{"formula": "(001) CsAgTeS3 surface", "sg": "P2_1/c", "case": "12.2 Å slab", "xc": "DFT-HSE06", "valence band maximum below the vacuum level [eV]": 4.78}
{"formula": "BiSb2GaSe6", "case": "Zn substituting for Ga in a sheet, 1 in 4", "xc": "DFT-PBEsol", "substitution energy [eV]": 0.25}
{"formula": "(110) Ti5TaCo4 surface", "sg": "P4/mmm", "case": "4.2 Å slab", "xc": "PBEsol+DMFT", "highest long-lived on-site d-electron moment in the paramagnetic (PM) phase [Bohr magnetons]": 0.138, "maximum short-time (τ = 0) d-shell moment [Bohr magnetons]": 1.639, "quasi-particle mass in units of the bare band mass": 1.235}
{"formula": "(010) Sr2Ni2Sn2N surface", "sg": "C2/m", "case": "6.2 Å slab", "xc": "SevenNet-l3i5 (machine-learned potential)", "surface energy σ [J/m2]": 0.79}